Calculated properties

When ordered GaAs0.125Sb0.875 (space group Amm2) is calculated with rMS-RPBEl, the calculated E_gap (HOMO-LUMO) is 0.046 eV.

We ran DFT-HSE06 on a Ga-for-In substitution (GaIn) in InSc2Se (space group R-3m) (1/7 substitution) and found that its substitution energy is -0.04 eV.